Computed values

1. vapor-phase Ir(CO)(NO) splitting into neutral Ir(CO) and NO fragments: B2GP-PLYP-D3(BJ)//ωB97X-D3(BJ) (remark: not checked against measurements) bond dissociation energy at 0 K 3.01 eV
2. bare m-ZrO2(-111), etch step CF3I(g) → CF3 (on 1 O and 1 Zr) + I (on 2 Zr) (CF3I breaking its C-I bond), 1.33 nm² cell: r²SCAN+rVV10 I-C distance at the transition state (a bond that the reaction breaks) 2.67 Å, lower bound on the transition state's imaginary frequency 295 cm-1